| Formula | Space group | Functional | Formation energy from the elements [eV/atom] |
|---|---|---|---|
| ZrWN | P3m1 | WC | -0.90 |
| CuAlSe2 | R-3m | DFT-PBEsol | -0.46 |